First-principles data

LDA run on Zn3PbSi2Cl18, freestanding sheet (remark: doubtful: the cell and its end members may not have kept one structure) finished: energy of mixing from ZnPbCl6 and ZnSiCl6 as such sheets = 1.340 meV/atom